First-principles data

With DFT (LDA), we obtain for Hf2GeN4 (I-42d) a mean atomic volume of 12 Å3/atom.

Calculations on CaMgAsN3 (P2_1) with DD-RSH-CAM yield a theoretical Eg of 4.9 eV.

With PET-OMat-S+D3(BJ) (machine-learned potential), we obtain for Co4P4SeS3 (R3) a Voigt–Reuss–Hill shear modulus of 122.0 GPa, a Young's modulus (Voigt–Reuss–Hill average) of 291.7 GPa, a maximum zone-centre vibrational frequency of the computational cell of 462.6 cm⁻¹, an excess enthalpy over a mechanical mixture of P213 CoPS and P213 CoPSe of 11.62 meV atom⁻¹, a VRH Poisson's ratio of 0.195 and a polycrystalline P-wave velocity of 7.548 km/s.

Calculations on Mo2Ru4IrAl (R-3m) with r²SCAN+SOC yield a mean atomic volume of 14 Å3/atom.

Calculations on TiNb2Mn3 (P4/mmm) (+1% uniaxial strain along [100], other dimensions held) with SevenNet-l3i5 (machine-learned potential) (remark: without LO-TO splitting) yield a maximum zone-center phonon frequency (no LO-TO splitting) of 288 cm⁻¹.

Calculations on YMoN3 (Pmc2_1) with DFT-PBEsol yield a mean atomic volume of 13 Å3/atom.

Calculations on MgAs2 (Pna2_1) with DFT-r2SCAN yield a directional harmonic mean hole mass ⟨1/mh*⟩⁻¹ of 0.876 mₑ.

Calculations on LaTiNO2 (I2_12_12_1) with TM yield a mean atomic volume of 12 Å3/atom.

With PET-OMat-S (machine-learned potential), we obtain for In4LiI5 (R-3m) a mean atomic volume of 40 Å3/atom.

Calculations on Cd2Hg2ZnS5 (R3m) with PET-MAD-S 1.6 (machine-learned potential) (remark: without LO-TO splitting) yield a maximum zone-center phonon frequency (no LO-TO splitting) of 322 cm⁻¹.

Calculations on Be2Zn2Se3Te (R3m) with DFT-PBEsol (remark: without LO-TO splitting) yield a maximum zone-center phonon frequency (no LO-TO splitting) of 541 cm⁻¹.

Calculations on CuBrCl (P2_1/m) with r²SCAN+D3(BJ) (remark: doubtful) yield a frequency of the lowest Γ-point optical mode (negative values denote imaginary frequencies) of 47.31 cm⁻¹.